| crystal | system | functional | remark | result |
|---|---|---|---|---|
| bare (110) face of tungsten | reaction Ta(NtBu)(NMe2)3 → Ta(NtBu)(NMe2)2* + NMe2* (Ta(NtBu)(NMe2)3 = (tert-butylimido)tris(dimethylamido)tantalum) at a full inhibitor layer of aniline (bound by aniline → C6H6N* + ½ H2; 2.7 per nm²), less one molecule per cell,, A = 1.48 nm² per cell | r2SCAN+rVV10 | not checked against measurements | transition-state energy relative to the separated reactants -0.26 eV; ΔETS, inhibited minus uninhibited surface, each at its best site 4.07 eV; reaction energy before product desorption, relative to the separated reactants -1.07 eV |
| hydroxylated monoclinic HfO2(-111), with 2.3 terminal OH and 2.3 bridging OH per nm² | reaction Hf(NMe2)4 → Hf(NMe2)3* + NMe2* (Hf(NMe2)4 = tetrakis(dimethylamido)hafnium) at a full inhibitor layer of aniline (bound by aniline + OH* → C6H6N* + H2O; 4.6 per nm²), 1.31 nm² cell, gas at 10 Pa | transition-state theory on r2SCAN+rVV10 | not checked against measurements; from a constrained structure, not a true saddle; the inhibitors move aside, over an unknown barrier; with estimated vibrations | log10(A / s⁻¹) for the reaction from the adsorbed state at 250 °C 6.5; common logarithm of the forward reaction rate coefficient (per second, from the adsorbed state) at 250 °C -109.8 |
| bare (0001) face of ruthenium | reaction Ru(EtCp)2 → C14H17Ru* + H* (by C-H scission; Ru(EtCp)2 = bis(ethylcyclopentadienyl)ruthenium) at a full inhibitor layer of 1,3-diisopropylimidazol-2-ylidene (bound by IiPr → C9H15N2* + ½ H2; 1.9 per nm²), 1.57 nm² supercell, gas pressure 10 Pa | transition-state theory on rev-vdW-DF2//r2SCAN+rVV10 | not checked against measurements; assumes that the H is carried off; with estimated vibrations | lg(r_net / s⁻¹) per site, competing pathways excluded, T = 150 °C -8.2; lg(r_net / s⁻¹) per site, competing pathways excluded, T = 250 °C -6.9; lg(r_net / s⁻¹) per site, competing pathways excluded, T = 350 °C -6.0 |
| pristine (100) surface of TiN | reaction [C4H9S]* + Y(MeCp)3 → MeCp* + [C4H9S]Y(MeCp)2 (Y(MeCp)3 = tris(methylcyclopentadienyl)yttrium) at a full inhibitor layer of butanethiol (bound by BuSH → C4H9S* + ½ H2; 5.6 per nm²), 1.78 nm² supercell, gas pressure 10 Pa | transition-state theory on rev-vdW-DF2//r2SCAN+rVV10 | not checked against measurements; an inhibitor lifts off the surface, over an unknown barrier; from a constrained structure, not a true saddle; the reference layer relaxed to a lower form; with estimated vibrations | log10 of the reactive sticking probability at 250 °C -51.2 |